DFT results

crystal, space group, theory, remark, formation enthalpy [eV atom⁻¹], lab value
ThSi2-type yttrium disilicide, I41/amd, RPA@r²SCAN, -, -0.52, -
rhombohedral Ga6AlAsSb6, R3m, vdW-DF2, doubtful: it includes the strain energy of another functional's geometry, -0.15, -
tetragonal Mn2CuGaN, P4/mmm, GGA-PBEsol, not the ground state, -0.18, -
rhombohedral PSb2Te4, R-3m, LDA, -, 0.04, -
orthorhombic InAlPAs, Pmm2, rVV10, doubtful: it includes the strain energy of another functional's geometry, -0.36, -
tetragonal IrTi4Al5, P4/mmm, r²SCAN+rVV10, -, -0.55, -
TaWV2S8, P3m1, HSE06+D3(BJ), -, -1.13, -
triclinic ScAgSn2Se4, P1, PET-OMat-S (machine-learned potential), -, -0.72, -
trigonal AgLi2LaBi2, P-3m1, r²SCAN, -, -0.69, -
Co2Pd2SbAs, P4mm, r²SCAN, -, -0.20, -
hexagonal rhenium ditelluride, P63/mmc, GGA-PBEsol, doubtful: it includes the strain energy of another functional's geometry, 0.22, -
triclinic Cu2AlBS4, P1, r²SCAN, -, -0.65, -
monoclinic Cs3RhF6, C2/m, r²SCAN, -, -2.62, -
NiAs-type PtSn, -, MACE-MPA-0 (machine-learned potential), -, -0.59, "formation enthalpy = -117 kJ/mol (NiAs type, 298 K)"
Rh2Pt4In7Sn, Pm, HSE06, -, -0.49, -
cubic LiScPdNi, F-43m, r²SCAN-L, -, -0.43, -
rhombohedral C3GeSi10, R3m, GGA-PBEsol, -, 0.35, -
tetragonal NaBeSb, P4/nmm, r²SCAN, -, -0.26, -
orthorhombic Cr5Fe, Cmmm, PET-OMat-S (machine-learned potential), -, 0.07, -
orthorhombic aluminium antimonide, Cmcm, GGA-PBEsol, -, 0.01, "AlSb (zincblende, F-43m): formation enthalpy = -50.2 kJ/mol (300 K)"
MgZnO2, P3m1, r²SCAN, -, -2.30, -
tetragonal HfZrTiO6, I4mm, MACE-MPA-0 (machine-learned potential), -, -3.32, -
tetragonal La6Cu2ZnAg3, I4mm, GGA-PBEsol, -, -0.18, -
Mn2Co2Al7, C2/m, MACE-MPA-0 (machine-learned potential), -, -0.36, -